| crystal | symmetry | system | theory | remark | result |
|---|---|---|---|---|---|
| Cd4Hg3S6Se | R3m | neutral S vacancy (site 6 of 6), 42-atom cell, from the pure elements | TM | doubtful: it includes the strain energy of another functional's geometry | formation enthalpy 1.79 eV |
| Mo4VSi10 | No. 139 | point defect As_{Si} (site 1 of 5), As doping level: 5% | PBEsol | - | average DOS within approximately ±0.4 eV of the Fermi level 0.187 states/eV per atom |
| CrInSr3O6 | No. 167 | point defect Tl_{In}, on 1 of 4 sublattice sites | evGW0@r²SCAN | not the ground state | computed widest band gap in the vicinity of the Fermi level 2.488 eV; computed occupied-unoccupied gap 2.488 eV |
| VNb2HfN4 | No. 156 | neutral point defect Nb_{V}, pure-element reservoirs, 32-atom supercell | WC | doubtful: it includes the strain energy of another functional's geometry | formation enthalpy -0.58 eV |
| ordered FeGe0.5Si0.5(110) surface | No. 123 | d_slab = 5.9 Å | r²SCAN | - | magnetic moment 0.97 μB per atom |
| PbCuYbSe3 | No. 63 | neutral point defect Pb_{Yb}, periodic cell with 36 atoms | HSE06 | - | average DOS within approximately ±0.4 eV of the Fermi level 0.551 states/eV per atom |
| CoNb4As | No. 124 | neutral point defect Co_{Nb}, pure-element reservoirs, 24-atom supercell | PBEsol | - | formation enthalpy 1.29 eV |
| Ni3Pd3Co(11-20) surface | No. 160 | d_slab = 6.5 Å | r²SCAN | - | specific surface energy 1.83 J/m² |
| ScBiSe3 | P21/m | (010) surface, 7.9 Å film | HSE06 | - | ionization potential 6.10 eV |
| Cs2TeCl4I2 | No. 139 | - | RS-DDH | - | computed VBM–CBM gap 3.37 eV |
| TiS | No. 187 | - | r²SCAN+rVV10+SOC | - | average DOS within approximately ±0.4 eV of the Fermi level 0.268 states/eV per atom |
| VHoO4(100) surface | No. 141 | d_slab = 3.6 Å | rev-vdW-DF2+U | - | magnetic moment 0.67 μB per atom |